{"formula": "amorphous SiO2 with 4.1×10¹⁴ OH/cm²", "case": "reaction O-H* + RuO4 → O-RuO3(OH)* at a full inhibitor layer of 1,3-dimethylimidazol-2-ylidene (bound by IMe + H* → C5H9N2*; 0.7 per nm²), 1.45 nm² slab cell, gas phase at 10 Pa", "xc": "transition-state theory on optB88-vdW//r2SCAN+rVV10", "remark": "not checked against measurements; one patch of a glass that a learned potential made; the product can fall back, so it assumes a further step that takes 1 s; the slab has a lower form; with estimated vibrations", "log10 of the net rate per site in s⁻¹, ignoring competing reactions (150 °C)": -17.9, "log10 of the net rate per site in s⁻¹, ignoring competing reactions (250 °C)": -16.8, "log10 of the net rate per site in s⁻¹, ignoring competing reactions (350 °C)": -16.0}
{"formula": "gas-phase reaction BiH2Cl → BiH2 + Cl", "xc": "PBE0-D3(BJ)", "Bi-Cl distance to the leaving ligand in the reactant [Å]": 2.449, "total Wiberg-Mayer bond order to the leaving ligand": 0.83, "relaxed force constant of the bond that breaks [N/m]": 193, "Bader charge on the leaving ligand in the reactant [e]": -0.55, "electronic dissociation energy to unrelaxed fragments [kJ/mol]": 315}
{"formula": "indium gallium oxide (amorphous, 1 In per 1 Ga)", "case": "O atom (bonded to 1 In and 2 Ga at 1.84 to 2.12 Å), quenched, defect-free, sample ID 1", "xc": "r2SCAN with semicore states", "remark": "such values missed their lab check; a learned potential made the glass", "quadrupole coupling C_Q of ¹⁷O [MHz]": 3.70}
{"formula": "diamond cubic elemental silicon", "case": "nearest-neighbor C_i–H_i pair, μ_tot(q = +1) = 0 μB, μ_tot(q = 0) = 1 μB", "xc": "hybrid DFT (HSE06)", "remark": "such values missed their lab check", "emission width at 0 K (hole capture at charge 0) [eV]": 0.15}
{"formula": "Hf2S (dihafnium sulfide)", "sg": "No. 194", "case": "at the r2SCAN equilibrium geometry", "xc": "HSE06 + Boltzmann transport with a constant mean free path", "remark": "the same calculation in r2SCAN missed its lab check", "ordinary weak-field Hall coefficient at 295 K (negative if electron-like) (field along a) [×10⁻¹⁰ m³/C]": -15.7, "ordinary weak-field Hall coefficient at 295 K (negative if electron-like) (field along c) [×10⁻¹⁰ m³/C]": 2.17, "ordinary weak-field Hall coefficient at 295 K (negative if electron-like) (averaged over directions) [×10⁻¹⁰ m³/C]": -9.71}
{"formula": "reaction Ru(PF3)5(g) + 15/2 H2(g) + 5 NH3(g) → Ru(s) + 5/2 N2(g) + 5 PH3(g) + 15 HF(g)", "xc": "CCSD(T) with measured sublimation enthalpies", "reaction enthalpy at 298 K [eV]": 11.54}
{"formula": "one Bi atom on a free-standing octahedral (1T) PtS2 monolayer missing one S atom from the upper face and a nearest S atom from the lower face", "xc": "rev-vdW-DF2 on r2SCAN+rVV10 geometries", "remark": "not checked against measurements; the empty opening is metastable; leaving the opening costs more", "barrier to pass through the sheet from where it lands [eV]": 2.21}
{"formula": "H/4H-SiC(0001) at a coverage of one H on every surface Si site", "case": "etch step (*C)3SiH + NF2(g) → (*C)3Si• + NHF2(g) (NF2• taking H), supercell cross-section 0.98 nm²", "xc": "HSE06-D3(BJ)//r2SCAN+rVV10 with a CCSD(T) cluster correction", "remark": "not checked against measurements; on the hexagonally stacked one of this polytype's two terraces", "adsorption energy before reaction (negative if bound) [eV]": -0.09, "reaction energy (from the separated reactants to the separated products) [eV]": 0.70, "reaction energy (from the separated reactants to the adsorbed products, before desorption) [eV]": 0.54, "desorption energy of the gaseous product [eV]": 0.16}